pyrochlore yttrium dititanate (space group Fd-3m) | DFT (r2SCAN) (remark: the highest polar mode's) | long-wavelength transverse optical (TO) phonon frequency: 544 cm⁻¹
diamond cubic elemental silicon (space group Fd-3m) | vdW-DF-cx | long-wavelength transverse optical (TO) phonon frequency: 509 cm⁻¹ | ωLO(Γ): 509 cm⁻¹ [measured: zone-centre TO phonon = 518 cm⁻¹ (diamond, k = 0), zone-centre LO phonon = 64 meV (298 K)]
B1 calcium monoselenide | HSE06+D3 | long-wavelength transverse optical (TO) phonon frequency: 199 cm⁻¹ [measured: zone-centre TO phonon = 168 cm⁻¹]
trigonal RbFeMo2O8 (rubidium iron molybdate) (space group P-3m1) | r2SCAN+rVV10 (remark: the highest polar mode's) | long-wavelength transverse optical (TO) phonon frequency: 968 cm⁻¹
rock-salt magnesium monoxide | r2SCANh | long-wavelength transverse optical (TO) phonon frequency: 405 cm⁻¹ [measured: zone-centre TO phonon = 401 cm⁻¹ (295 K, from oscillator fit to reflectance, infrared reflectance)]
M-type hexaferrite BaM | r2SCAN+D4 (remark: the highest polar mode's) | long-wavelength transverse optical (TO) phonon frequency: 664 cm⁻¹
monoclinic magnesium wolframate | RPBE (remark: the highest polar mode's) | long-wavelength transverse optical (TO) phonon frequency: 825 cm⁻¹
frankdicksonite (barium difluoride) | HSEsol | long-wavelength transverse optical (TO) phonon frequency: 186 cm⁻¹ [measured: zone-centre TO phonon = 184 cm⁻¹ (infrared absorption)]
tetragonal Cu2CoSnS4 (copper cobalt tin sulphide) (space group I-42m) | r2SCAN+D4 (remark: the highest polar mode's) | long-wavelength transverse optical (TO) phonon frequency: 350 cm⁻¹
geikielite (magnesium titanium trioxide) | hybrid DFT (HSE06) (remark: the highest polar mode's) | long-wavelength transverse optical (TO) phonon frequency: 727 cm⁻¹
spinel ZnFe2O4 (space group Fd-3m) | PBE+U (remark: the highest polar mode's) | long-wavelength transverse optical (TO) phonon frequency: 478 cm⁻¹
NdGaO3 (space group Pnma) | PBE0 (remark: the highest polar mode's) | long-wavelength transverse optical (TO) phonon frequency: 595 cm⁻¹
KLuW2O8 (space group C2/c) | r2SCANh (remark: the highest polar mode's) | long-wavelength transverse optical (TO) phonon frequency: 946 cm⁻¹
corundum-type Ta2Mg4O9 (space group P-3c1) | RPBE (remark: the highest polar mode's) | long-wavelength transverse optical (TO) phonon frequency: 719 cm⁻¹
NaCl-type ytterbium(II) telluride | optB88-vdW | long-wavelength transverse optical (TO) phonon frequency: 115 cm⁻¹ [measured: zone-centre TO phonon = 98 cm⁻¹ (IR)]
zinc-blende aluminum monophosphide (space group F-43m) | PET-MAD, harmonic, on a structure that the potential relaxed and DFT didn't | long-wavelength transverse optical (TO) phonon frequency: 433 cm⁻¹ [measured: zone-centre TO phonon = 439 cm⁻¹ (sphalerite, 298 K)]
CsCl-type TlI (space group Pm-3m) | revPBE+D3 (remark: D3 may have made this false; too near zero to be told from an imaginary frequency) | long-wavelength transverse optical (TO) phonon frequency: 3.58 cm⁻¹ [measured: zone-centre TO phonon = 53 cm⁻¹ (CsCl type, infrared absorption)]
rock-salt MgS (space group Fm-3m) | DFT (LDA) | long-wavelength transverse optical (TO) phonon frequency: 252 cm⁻¹ [measured: zone-centre TO phonon = 237 cm⁻¹ (NaCl type)]
CuAs2O4 (space group P42/mbc) | DFT-PBEsol (remark: the highest polar mode's) | long-wavelength transverse optical (TO) phonon frequency: 721 cm⁻¹
zinc-blende mercury(II) telluride | PBE0 | long-wavelength transverse optical (TO) phonon frequency: 99.9 cm⁻¹ [measured: zone-centre TO phonon = 14.6 meV, or 118 cm⁻¹ (zincblende, 4 K)]
α-elemental tin (space group Fd-3m) | DFT-PBEsol | long-wavelength transverse optical (TO) phonon frequency: 180 cm⁻¹ | ωLO(Γ): 180 cm⁻¹ [measured: zone-centre TO phonon = 199.2 cm⁻¹ (α (diamond)), zone-centre LO phonon = 200 cm⁻¹ (α (diamond type))]
wurtzite gallium mononitride | PBE0 (remark: the highest polar mode's) | long-wavelength transverse optical (TO) phonon frequency: 559 cm⁻¹ [measured: zone-centre TO phonon = 559 cm⁻¹ (wurtzite, E1, unstrained)]
rock-salt SrO (space group Fm-3m) | B3LYP | long-wavelength transverse optical (TO) phonon frequency: 201 cm⁻¹ [measured: zone-centre TO phonon = 227 cm⁻¹]
YAG (Y3Al5O12) (space group Ia-3d) | revPBE (remark: the highest polar mode's) | long-wavelength transverse optical (TO) phonon frequency: 743 cm⁻¹